Simulation summary

GaMgP in P4/nmm
functional: hybrid DFT (HSE06)
lowest optical phonon frequency at Γ (imaginary shown as negative): 66.48 cm^-1